Calculated properties

We ran HSE on an O vacancy with added N near the interface of amorphous SiO2 on amorphous InGaZnO4 (3.3 Å into the amorphous InGaZnO4 from interface 1) (remark: one site in one model; includes a wider rearrangement of the stack; a lower structure may be missing; not checked against measurements) and found that its dissociation energy for release of a free N atom, defect charge q = +2 in both initial and final states is 1.47 eV and its Eb(N) at EF = EC of a-InGaZnO4 (vs. free N atom, Eb > 0 means bound) is 3.82 eV.